Simulation summary

Task: estimate the r2SCAN result for an In atom (with a share of the trapped electrons; neighbours O at 2.20, 2.20, 2.21 and 2.29 Å; nearest metal Zn at 2.64 Å; 1.67 Å from the defect) at an O vacancy (charge 0; the missing O was bonded to 1 In, 1 Ga and 2 Zn; nearest metals In at 1.7 Å, Zn at 1.9 Å, Zn at 2.1 Å, Ga at 2.6 Å and In at 3.3 Å) in amorphous InGaZnO4 (remark: a learned potential made the glass).
Answer: gain of s electrons in the atom's sphere (relative to the same atom without the defect) 0.14